Calculated properties

When ScHfSn (P6_3/mmc) is calculated with PBEsol, the enthalpy of formation is -0.48 eV per atom. When CoPtAl (Cmcm) is calculated with r2SCAN, the magnetization M is 0.00 Bohr magnetons per atom. We ran r2SCAN on RbAgPS3 (P2_1/c) and found that its average volume per atom is 26.8 Å^3/atom. We ran r2SCAN+D4 on SbAs3Te6 (Cm) and found that its rigidity modulus is 16 GPa and its modulus of elasticity in tension is 39 GPa. When MgAg4In (C2/m) is calculated with r2SCAN, the enthalpy of formation is -0.11 eV per atom. We ran Meep, on r2SCAN on ScAl2Ge2 (P-3m1) and found that its dense-line contrast of the mask is 91.3 % and its two-pitch best-focus delta of the mask is 14.3 nm. We ran r2SCAN on the (121) surface of Ag2MgSiTe4 (I-4) (remark: may be polar) and found that its γ_surf is 0.36 J m-2. When the (100) BaSrPb2O6 surface (Pmn2_1) is calculated with r2SCAN (remark: may be polar), the γ_surf is 0.92 J m-2. We ran r2SCAN on Zr3Be2B4 (P-62m) and found that its bulk modulus K is 195 GPa. We ran strained cells' levels (r2SCAN, without spin-orbit coupling) on Sc2GeI2 (R-3m) (temperature: 900, bands: hse06, carriers: holes, doping: 19) and found that its hole deformation potential is 2.2 eV. We ran r2SCAN on ErVO3 (Pnma) and found that its average volume per atom is 11.0 Å^3/atom. We ran r2SCAN+rVV10 on BaNiS2 (P4/nmm) and found that its enthalpy of formation is -1.46 eV per atom. When zinc-blende gallium monophosphide (F-43m) is calculated with r2SCAN, the mass density is 4.13 g/cm^3, the energy above the lowest-energy combination of other phases is -459 meV/atom and the cohesive energy (E_coh) is 3.64 eV per atom. In the lab, it shows a density of 4.13 g/cm³ (theoretical density) and a cohesive energy of 3.51 eV per atom (zincblende). We ran HSE06 on Cs2InAlF6 (Fm-3m) and found that its enthalpy of formation is -3.01 eV per atom. When the (111) Na4GaAl2Si3O12Cl surface (Cc) is calculated with r2SCAN, the γ_surf is 1.08 J m-2. We ran r2SCAN on Sr2AmTiO6 (P4/mmm) and found that its magnetization M is 0.00 Bohr magnetons per atom.